Computed values

We ran r²SCAN with a full core hole on an O atom (of a hydroxyl; neighbours In at 2.09 Å (which has 5 O), In at 2.14 Å (6 O), In at 2.52 Å (7 O); H at 0.996 Å; 1.0 Å from the defect) at interstitial H (charge +1; as a hydroxyl; nearest metals Zn at 2.5 Å, In at 2.6 Å, In at 2.6 Å, In at 2.7 Å and Ga at 2.9 Å) in low-density a-InGaZnO₄ model with ρ = 5.53 g·cm⁻³ (1 eV broadening, energy scale calibrated to ZnO's measured peak) (remark: such values missed their lab check; a learned potential made the glass) and found that its O K-edge absorption onset at a cross section of 0.25 Mb is 532.81 eV, its absorption-weighted mean photon energy ⟨E⟩ at the O K edge from 528 to 548 eV is 539.62 eV, its O K-edge NEXAFS peak position (1st of 2) is 534.1 eV and its absorption peak position E_peak at the O K edge (peak 2 of 2) is 539.9 eV.